DFT results

formula & space group & system & theory & remark & highest-frequency Γ mode without LO–TO splitting [cm^-1] \\
\hline
ThCdNAs & R$\bar{3}$m & under uniaxial strain of -0.75% in the [11$\bar{2}$0] direction & r²SCAN & without LO-TO splitting & 535 \\
SrIrGe2 & R-3m & +2.25% biaxial strain in the (0001) plane, other dimensions held & PET-OMAD-S (machine-learned potential) & without LO-TO splitting & 173 \\